DFT results

According to TASK, an O dangling bond (backed by one Si) near the interface of SiO2 on the polar faces of 4H-SiC (3.3 Å into the amorphous SiO2 from interface 1, the Si face, (0001), of 4H-SiC against SiO2) (remark: one site in one model; shallow levels aren't counted) has a stable charge state at the VBM of 4H-SiC of 0.00 e and a defect charge state with the Fermi level at the conduction band edge of 4H-SiC of -1 e.